First-principles data

barium bismuth oxide (space group #2)
functional: DFT-r2SCAN
median of the optical transition energies: 2.668 eV

WSSe (space group #62), two-dimensional crystal, 1 ML
functional: r2SCAN+D3(BJ)
electron effective mass: 0.31 mₑ

ScCoFeGe2 (space group I-4m2), (100) surface, 5.8 Å film
functional: DFT (LDA)
density of states within about 0.2 eV of the Fermi energy: 0.919 states/eV per atom
spin polarization ratio near the Fermi energy: -20.49 %
largest atomic spin magnetic moment: 1.861 Bohr magnetons

Y3ZrO (space group R-3m), Hf substituting for Zr, 1 in 7
functional: DFT-r2SCAN
density of states within about 0.4 eV of the Fermi energy: 1.126 states/eV per atom

SnCs₂BrI₃ (space group #71)
functional: DFT-PBEsol
electron effective mass: 0.14 mₑ

AcOH (space group #216), (110) surface plane, 8.3 Å slab
functional: SCAN
computed smallest valence-to-conduction band gap at the same k-point: 3.716 eV

hafnium titanium tin sulfide (HfTiSnS₆), neutral sulfur-site vacancy (site 1 of 2) in a sheet, 36-site supercell
functional: DFT-PBEsol
VBM depth below vacuum: 6.2 eV

Ir₄Co intermetallic (space group #87), (110) surface plane, 12.6 Å slab
functional: DFT-HSE06
magnetic moment: 0.5 μ_B/atom

L10 CuAu (space group #123)
functional: WC
density of states within about 0.4 eV of the Fermi energy: 0.270 states/eV per atom

BaPd₂Al₅ intermetallic (space group #71)
functional: r2SCAN+rVV10
computed energy band gap: 0.0 eV

Bi₂PrO₄I (space group #123), neutral antisite bismuth on the iodine sublattice, 32-site supercell
functional: DFT-PBEsol
average outward displacement of the defect's nearest neighbors: -0.006 Å
max. displacement of host atoms: 0.108 Å

Mg7YZn5 (space group Cm), neutral Mg vacancy (next to 6 Mg, 2 Y and 4 Zn), 26-atom cell
functional: DFT-r2SCAN
average outward displacement of the defect's nearest neighbors: -0.049 Å
max. displacement of host atoms: 0.323 Å

lithium indium double tungstate (space group #15), phosphorus incorporated on the oxygen sublattice (site 4 of 4), 1 of 32 replaced
functional: DFT-PBEsol
remark: doubtful
computed maximum gap around the Fermi energy: 0.947 eV

GaAl₃Na₄P₄H₄ (space group #8)
functional: DFT-PBEsol
remark: doubtful
electron effective mass: 0.38 mₑ

Ag6SiSO8 (space group I41/amd), Cu substituting for Ag (5-fold site), 1 in 12
functional: PBE0
remark: doubtful
computed maximum gap around the Fermi energy: 1.904 eV

aluminum yttrium oxide (AlYO₃) (space group #12)
functional: SevenNet-0 (machine-learned potential)
bulk modulus K: 122 GPa
lab value: AlYO3 (Pnma): bulk modulus = 192 GPa

CaTi₂InGa₃ intermetallic (space group #42)
functional: DFT-PBEsol
average volume per atom: 18 A^3/atom

Ti₆C₃N₂ (space group #12), (110) surface plane, 13.0 Å slab
functional: DFT-r2SCAN
work function φ: 2.9 eV

HfTiMoCu (space group P4mm), neutral Mo vacancy, 32-atom cell, from the pure elements
functional: DFT-HSE06
remark: doubtful: it includes the strain energy of another functional's geometry
defect formation enthalpy ΔHf: 2.1 eV

LaZnPO (space group P4/nmm), (100) surface, 10.0 Å film
functional: r2SCAN+rVV10
surface energy: 1.2 J/m²

Al₅InSe₅S (space group #8)
functional: r2SCAN+D3(BJ)
remark: doubtful
electron effective mass: 0.46 mₑ

tantalum tungsten carbide (Ta₂W₃C₅) (space group #8)
functional: DFT-HSE06
density of states within about 0.4 eV of the Fermi energy: 0.401 states/eV per atom

Mg3Pd4Sb (space group R-3m), neutral Sb vacancy, 32-atom cell, from the pure elements
functional: r2SCAN+D3(BJ)-ATM
defect formation enthalpy ΔHf: 2.4 eV

Mo₂Rh₄CoNi intermetallic (space group #46)
functional: DFT-r2SCAN
computed energy band gap: 0.0 eV

ZrIr₇ intermetallic (space group #225), neutral iridium-site vacancy (next to 12 Ir), 32-atom supercell, Ir-rich conditions
functional: DFT-r2SCAN
remark: doubtful
defect formation enthalpy ΔHf: 2.6 eV

zirconium platinum silicide (Zr₂Pt₃Si₄) (space group #64), (110) surface plane, 5.1 Å slab
functional: r2SCAN+SOC
density of states within about 0.2 eV of the Fermi energy: 0.384 states/eV per atom

Cd₂MgCaBa₂P₂As₂ (space group #8)
functional: DFT-r2SCAN
bulk modulus K: 50 GPa

L12 Pt₃Ti, aluminum incorporated on the platinum sublattice, 1 of 24 replaced
functional: PET-OMat-S (machine-learned potential)
energy of substitution: -0.1 eV

potassium tantalum niobium oxide (K₄Ta₃NbO₁₂) (space group #229), neutral potassium-site vacancy, 40-atom host supercell, chemical potentials taken from the elemental phases
functional: r2SCAN+rVV10
defect formation enthalpy ΔHf: 5.2 eV

barium orthothiosilicate (space group #40), neutral antisite sulfur on the silicon sublattice, 28-atom host supercell, chemical potentials taken from the elemental phases
functional: MACE-MPA-0 (machine-learned potential)
defect formation enthalpy ΔHf: 4.1 eV

Zn₂PBr (space group #115), neutral antisite phosphorus on the zinc sublattice, 32-atom host supercell, chemical potentials taken from the elemental phases
functional: r2SCAN+D3(BJ)-ATM
remark: doubtful: it includes the strain energy of another functional's geometry
defect formation enthalpy ΔHf: 2.0 eV

NaICl₂ (space group #194), (10-10) surface plane, 3.8 Å slab
functional: vdW-DF3-opt2
remark: doubtful: it includes the strain energy of another functional's geometry
surface energy: 0.1 J/m²